Calculated properties

| formula | system | functional | remark | result |
|---|---|---|---|---|
| GaN (gallium nitride) | interstitial Pt atom (Pt(i)), charge +1, spin 1/2, about C1 symmetry, nucleus: Ga with 4 N at 1.89 to 2.05 Å and 1 Pt at 2.48 Å, 2.48 Å from the atom with the most spin | DFT-HSE06 | - | ⁶⁹Ga quadrupole coupling constant -30.4 MHz; quadrupole asymmetry parameter 0.86; integrated spin magnetization in the atom's Voronoi volume 0.001 electrons; s contribution to the site's PAW-sphere spin magnetisation -0.005 electrons; PAW-sphere p spin population of the atom -0.010 electrons; d-orbital spin population in the atom's PAW sphere 0.012 electrons |
| monoclinic gallium oxide | N incorporated on the O sublattice adjacent to Zn incorporated on the Ga sublattice (NO–ZnGa), charge +2, spin 1, on the Ga site with 4 O at a mean 1.84 Å and the O site with 3 Ga at a mean 1.91 Å, about C1 symmetry, nucleus: Ga with 5 O at 1.89 to 2.04 Å, 2.44 Å from the atom with the most spin | DD-PBE0 on HSE06 geometries | the ground state is unsure | ⁶⁹Ga quadrupole coupling constant 24.3 MHz; integrated spin magnetization in the atom's Voronoi volume 0.018 electrons |